Computed values

Formula & Space group & System & Theory & Cubic forces at classical thermal displacements percent of harmonic & Four phonon percent of heat carrying phonons scattering & Tunnelling percent of conductivity \\
\hline
BaW2O6 & C2/m & absolute temperature 600 K & r2SCAN+U & 22 & 14 & 19 \\